Calculated properties

r2SCAN on r2SCAN+rVV10 geometries predicts that a substrate-free HfO2 film 3 cation layers thick, cut parallel to the (111) plane of the cubic Fm-3m crystal (bare slab, symmetry preserved) (remark: not checked against measurements) has an energy of the parent bulk crystal relative to the bulk monoclinic (P21/c) phase of 233.2 meV per cation.
LDA on r2SCAN+rVV10 geometries predicts that a free-standing (111) slab of polar orthorhombic (Pca21) Hf0.5Zr0.5O2 with 5 cation layers (polar axis c, Hf and Zr in alternate planes, with 1 × (3 O replaced by 2 N) on each face per 45 Å² cell) (remark: not checked against measurements) has an energy of the parent bulk crystal relative to the bulk monoclinic (P21/c) phase of 43.3 meV per cation and an electron potential energy in vacuum outside the positive polar surface minus that outside the negative one of -1.16 eV.
r2SCAN+rVV10 predicts that a free-standing (101) slab of polar orthorhombic (Pca21) ZrO2 with 7 cation layers (polar along c, both faces bare) (remark: not checked against measurements) has an energy of the parent bulk crystal relative to the bulk monoclinic (P21/c) phase of 34.8 meV per cation.